r2SCAN+rVV10 gives tetragonal (P42/nmc) HfO2 with Si on 6.25% of the cation sites (clamped to the polar phase's (001) plane at +3% biaxial strain, in its own lowest orientation, one quasi-random Hf30Si2O64 cell) (remark: not checked against measurements; the tetragonal cell is distorted, and is tetragonal only on average) a shortest edge of the pseudocubic cell of 4.978 Å, a middle edge of the pseudocubic cell of 5.137 Å and a longest edge of the pseudocubic cell of 5.428 Å.
r2SCAN+rVV10 gives the reaction HfCp2Me2 → Hf(C5H5)Me2* + C5H5* (HfCp2Me2 = bis(cyclopentadienyl)dimethylhafnium) on bare Pt(111) (1.07 nm² cell) (remark: this method missed its lab check on barriers; a higher saddle may lie on the way; its electronic state is in doubt) a transition-state energy (relative to the separated reactants) of -2.10 eV.
r2SCAN meta-GGA gives polar orthorhombic HfO2 (space group 29) with cation-site Ba at 3.12% and compensating O vacancies on 1.56% of the O sublattice (uniform cation-plane-crossing switching path through Pbcm (oxygen crosses), (001) film, ε_biax = -3%, one quasirandom Hf31BaO63 cell) (remark: not checked against measurements) a switching barrier of 126.4 meV per formula unit, an energy of the reversed state relative to the start, with the dopants left in place of -0.1 meV per formula unit and a spontaneous polarization (half the charge switched along c) of 63.5 μC/cm².
RPBE//r2SCAN+rVV10 gives the reaction H(g) → H(surface) on initially unpassivated, dimerized germanium (100) in the buckled p(2×2) structure, after adsorbing 9.4 hydrogen atoms per nm² (simulation cell with a 1.28 nm² cross-section parallel to the surface) (remark: r2SCAN+rVV10 missed its lab check on metals; a rebuilt layer, which a real surface needn't reach) a mean reaction energy (from zero up to this coverage) of -2.50 eV.
dielectric-dependent range-separated hybrid r2SCAN predicts that Cr interstitial impurity inside a free-standing trigonal-prismatic (2H) WSe2 monolayer (remark: the same atoms are lower as another defect; such values missed their lab check) has a transition level above valence band (0/-1) of 2.10 eV, a transition level below conduction band (0/-1) of 0.47 eV and a transition level relative to the vacuum level (0/-1) of -3.66 eV.
r2SCAN on HSE06 geometries predicts that a Ga monovacancy in IGZO in P2/m (Ga and Zn ordered in rows, charge -2, spin 1/2, about Cs symmetry, nucleus: O with 2 Ga at 1.91 Å and 1 Zn at 1.99 Å, 2.59 Å from the atom with the most spin, mean of 2 alike) (remark: this charge is never the stable one; a lower, rearranged state exists; the state is in doubt; in a test radical the isotropic part was over 25% off the all-electron value) has an isotropic ¹⁷O hyperfine coupling a of -7.20 MHz and an axial ¹⁷O hyperfine coupling b (A∥ = a + 2b) of -8.43 MHz.
HISS gives a substitutional Os atom in diamond (carbon) (total spin moment of 0 μB in the 0 charge state and 1 μB in the -1 charge state) (remark: such values missed their lab check) a vertical emission energy if radiative (electron capture at charge 0) of 0.19 eV, a vertical photoionization energy (electron release from charge -1) of 0.83 eV, a vertical emission energy if radiative (hole capture at charge -1) of 5.19 eV and a vertical photoionization energy (hole release from charge 0) of 5.83 eV.
HSE06+rVV10 on r2SCAN+rVV10 geometries predicts that single Au atom on freestanding 1T-HfSe2 monolayer with two Se vacancies at nearest sites on opposite faces (remark: not checked against measurements; the empty opening is metastable; leaving the opening costs more) has a barrier to pass through the sheet from where it lands of 0.84 eV.
r2SCAN + defect scattering theory gives an interstitial C atom in platinum silicide in Pnma (remark: not checked against measurements; the crystal distorts easily, so it may depend on the cell; a host atom left its site as it relaxed; may depend on the cell's size) a residual resistivity in the dilute limit (averaged over directions) of 54.3 μΩ cm per at.%.
r2SCAN+rVV10//rev-vdW-DF2 predicts that the reaction 3 MoH2Cp2(g) + SiH4(g) → Mo3Si(s) + 6 CpH(g) + 2 H2(g) (remark: this method missed its lab check, putting depositions too far uphill) has an electronic reaction energy of -0.49 eV, a reaction free energy with each gas at 1 bar (200 °C) of -3.39 eV, a reaction free energy with each gas at 1 bar (300 °C) of -4.02 eV and a reaction free energy with each gas at 1 bar (400 °C) of -4.64 eV.
r2SCAN meta-GGA gives the I3 (T2) stacking fault on (0001) in Si in P63/mmc (repeated every 51 Å) (remark: not checked against measurements; a shift away from the gap comes only from the repetition) a calculated band gap narrowing of -0.022 eV, a valence band edge relative to the perfect crystal's of -0.020 eV and a conduction band edge relative to the perfect crystal's of 0.002 eV.
r2SCAN molecular dynamics gives one impact of a neutral 25 eV H atom on fluorinated (-111)-oriented surface of monoclinic-phase HfO2 with fluorine at 18.3 atoms per square nanometre (normal impact, in-plane distance from the aim point 1.14 Å for F (height 1.0 Å) and 1.30 Å for Hf (depth 0.5 Å), sample at 0 K, depths referenced to the topmost host atom, negative outward) (remark: the slab is thin for this impact; one trajectory, not a mean) a depth of the projectile (at 0.1 fs) of -3.54 Å, a depth of the projectile (at 1 fs) of -2.91 Å, a depth of the projectile (at 2 fs) of -2.28 Å, a depth of the projectile (at 2.9 fs) of -1.65 Å, a depth of the projectile (at 3.8 fs) of -1.02 Å and a depth of the projectile (at 4.8 fs) of -0.39 Å.